Simulation summary

Crystal; Symmetry; System; Theory; Result
diamond cubic Si; Fd-3m; Cd on Si's site, charge +1, spin 3/2, about Td symmetry, nucleus: Si with 4 Si at 2.35 to 2.36 Å, 5.97 Å from the atom with the most spin, mean of 12 alike; HSE06; "net spin on the atom (in its Voronoi cell) 0.036 electrons; net s spin on the atom (in its PAW sphere) 0.002 electrons; net p spin on the atom (in its PAW sphere) 0.015 electrons; net d spin on the atom (in its PAW sphere) 0.001 electrons"
4H-SiC; -; Cu at the Si position (Cu_{Si}), 4H polytype, charge 0, spin 3/2, on the hexagonal site of Si, about C3v symmetry, nucleus: C with 3 Si at 1.86 Å and 1 Cu at 2.02 Å, 2.02 Å from the atom with the most spin; r2SCAN on HSE06 geometries; net spin on the atom (in its Voronoi cell) 0.370 electrons